Simulation summary

A sheet of ZrTiSeS3O2 (+2% biaxial strain in its plane) was studied in HSE06 (remark: doubtful), where its ionization potential equals 6.03 eV.

A nanosheet of PtSe2 (platinum diselenide) was studied in PBEsol, where its ionization potential equals 5.72 eV.

Within r²SCAN, a sheet of MoSSe is found to have an ionization potential of 5.82 eV.

A nanosheet of ordered In0.5Ga0.5Se was studied in r²SCAN (remark: doubtful), where its ionization potential equals 6.09 eV.

Within LDA, a nanosheet of Cu2TeS4 is found to have an ionization potential of 5.65 eV.

Within PBEsol, a sheet of In2SeS (+2.4% biaxial strain in its plane) (remark: doubtful) is found to have an ionization potential of 6.14 eV.

Within HSE06, a sheet of Zr2P2ClBr (remark: doubtful: the step to a band edge, which was taken from another method's bands, may not hold here) is found to have an ionization potential of 4.23 eV.

Within PBEsol, a sheet of InGaS2 (+2% biaxial strain in its plane) (remark: doubtful) is found to have an ionization potential of 6.11 eV.

A sheet of SnSSe was studied in PBE+D3(BJ) (remark: doubtful), where its ionization potential equals 5.98 eV.

A sheet of GaTe was studied in PBE, where its ionization potential equals 5.31 eV.

A nanosheet of W2MoS6 was studied in HSEsol, where its ionization potential equals 6.23 eV.

Within PBEsol+D3(BJ), a nanosheet of BiSbSTe2 (remark: doubtful) is found to have an ionization potential of 4.89 eV.

Within PBEsol, a nanosheet of ordered In0.5Ga0.5S0.5Se0.5 (remark: doubtful) is found to have an ionization potential of 5.93 eV.

A sheet of BiSb3Te6 (+2% biaxial strain in its plane) was studied in HSE06@PBE (remark: doubtful: the k-points may have missed a band edge, or a crossing of bands), where its ionization potential equals 5.32 eV.

Within HSE06@PBE, a nanosheet of GeSb2S2Te2 (both in-plane lattice constants changed by +0.8%) (remark: doubtful) is found to have an ionization potential of 6.63 eV.

Within LDA, a sheet of AuCl (on the lattice of AuBr) is found to have an ionization potential of 5.58 eV.

Within PBE, a sheet of HgZnCl4 (+3% uniaxial strain in its plane, at right angles to a shortest lattice vector) is found to have an ionization potential of 7.62 eV.

A nanosheet of ordered Sn0.5Ge0.5Se (uniaxial strain of +3.2% in the sheet plane, transverse to the shortest primitive vector, no Poisson relaxation) was studied in PBE (remark: doubtful), where its ionization potential equals 4.51 eV.

Within PW91, a nanosheet of ordered WS1.5Se0.5 (remark: doubtful) is found to have an ionization potential of 5.44 eV.

A nanosheet of ordered TiCl1.5Br1.5 (both in-plane lattice constants changed by +1%) was studied in PBEsol (remark: doubtful), where its ionization potential equals 5.07 eV.

Within LDA, a nanosheet of WRe2S6 is found to have an ionization potential of 4.92 eV.

Within LDA, a nanosheet of BiAsSTe2 (cell parameters taken from BiSbSTe2) (remark: doubtful) is found to have an ionization potential of 5.55 eV.

Within r²SCAN, a sheet of PbSe (+1% uniaxial strain in its plane, at right angles to a shortest lattice vector, other dimensions held) is found to have an ionization potential of 4.65 eV.

A sheet of Al6Se5S (+2% biaxial strain in its plane) was studied in PBE+D2, where its ionization potential equals 5.84 eV.

A nanosheet of ordered GaSe0.5S0.5 (both in-plane lattice constants changed by -2%) was studied in PBE+D3(BJ) (remark: doubtful), where its ionization potential equals 5.98 eV.

A nanosheet of MnBiSbTe4 was studied in LDA, where its ionization potential equals 4.65 eV.

Within PBEsol, a nanosheet of SnSb2Te4 (both in-plane lattice constants changed by +1%) is found to have an ionization potential of 4.95 eV.

A nanosheet of GeBi2S2Te2 was studied in RPBE (remark: doubtful), where its ionization potential equals 5.19 eV.

A sheet of Hf2N2ClBr was studied in RPBE (remark: doubtful), where its ionization potential equals 6.61 eV.

Within PBE, a nanosheet of BN (boron nitride) is found to have an ionization potential of 5.82 eV.

A sheet of GeSe was studied in HSEsol, where its ionization potential equals 4.53 eV.

Within PW91, a nanosheet of BiGe2SbS5 (both in-plane lattice constants changed by +1.5%) (remark: doubtful) is found to have an ionization potential of 5.58 eV.